Computed values

Q: What does r²SCAN give for Ni$_2$Co$_3$Si$_{10}$ (C2/m) (uniaxial strain ε = -2% along [100])?
A: The lattice constant a is 12.24 Å, the lattice constant b is 3.778 Å, the lattice constant c is 9.220 Å, the density is 5.100 g/cm³, the mean distance to the nearest neighbour is 2.277 Å and the shortest distance from Co to its first shell of neighbours is 2.268 Å.